First-principles data

When Y2InSn3 [Amm2] is calculated with r2SCAN, the total magnetic moment per atom is 0.00 μB/atom.

We ran r2SCAN+rVV10 on orthorhombic SSe2Y3 [Immm] and found that its total magnetic moment per atom is 0.00 μB/atom.